Simulation summary

## Ba2CaC6O6N6 (space group R-3), electron self-trapping
r2SCAN meta-GGA results
energy gain of the trapped state over the delocalized state: 0.81 eV
level depth from the CBM (E_CBM − E): 2.62 eV
lattice distortion energy: 1.81 eV

## sapphire (aluminum(III) oxide), complex formed by a carbon-for-aluminum substitution and a calcium-for-aluminum substitution
HSE06 hybrid DFT results
remark: C_Al–Ca_Al(-6) can rearrange into a lower defect; C_Al–Ca_Al(-6) has rearranged away from the named sites; the host may rearrange around C_Al–Ca_Al(-6); C_Al–Ca_Al(-6) may not be converged; shallow levels aren't counted
lowest stable charge state: -6 e

## face-centered cubic gold, (111) slab, terminated by Au over Au
r2SCAN meta-GGA results
surface energy σ: 0.87 J m⁻²
measured: Au (fcc, Fm-3m): mean surface energy = 1.4 J/m²

## PbSb2O6-type calcium metaantimonate, interstitial hydrogen atom, defect formation energy minimized over growth conditions
r2SCAN with HSE06 band edges results
remark: further charges may be stable
E_f(q = +1, EF = E_VBM): -2.65 eV
E_f(q = -1, EF = E_VBM): 7.07 eV

## La2MnGaO6 (space group P21/c), (010) slab, terminated by 2 O over La, from the bulk band edges
r2SCAN+U results
electron affinity: 3.76 eV

## TaMn2 Laves phase, (10-11) slab, terminated by TaMn over Mn and, on the other side, terminated by Ta over 2 Mn
r2SCAN meta-GGA results
surface energy averaged over both terminations: 2.66 J m⁻²
tensile surface stress averaged over both faces and all in-plane directions: 0.7 N/m

## Ag2In2Se3S (space group C2), nitrogen-for-sulfur substitution
r2SCAN+rVV10 with HSE06 band edges results
trap level Et − Ev (0/-1): 0.61 eV
trap depth Ec − Et (0/-1): 0.55 eV

## BaAgScS3 (space group Pnma), Sc on Ba's site
r2SCAN with HSE06 band edges results
remark: further charges may be stable
emission FWHM at 300 K for hole capture in charge state 0: 0.31 eV

## brookite TiO2 (space group Pbca), V on Ti's site
HSE06 hybrid DFT results
trap level Et − Ev (+1/0): 1.95 eV
trap depth Ec − Et (+1/0): 1.91 eV
trap level Et − Ev (0/-1): 2.80 eV
trap depth Ec − Et (0/-1): 1.07 eV

## Cu2CdSiSe3S (space group Cm), S vacancy, in the growth that favours it most
r2SCAN with HSE06 band edges results
remark: further charges may be stable
E_f(q = +2, EF = E_VBM): 1.12 eV
E_f(q = +1, EF = E_VBM): 2.02 eV
E_f(q = 0, EF = E_VBM): 1.87 eV
E_f(q = -1, EF = E_VBM): 3.54 eV
E_f(q = -2, EF = E_VBM): 5.11 eV

## Cu2HgGeSe2S2 (space group C2), vacancy on the sulfur sublattice, defect formation energy minimized over growth conditions
r2SCAN with HSE06 band edges results
defect formation energy at mid-gap: 0.85 eV

## rock-salt strontium monotelluride, Schottky defect (V_cation + V_anion)
r2SCAN meta-GGA results
remark: not checked against measurements
E_f (infinitely separated, fully charged defects): 4.80 eV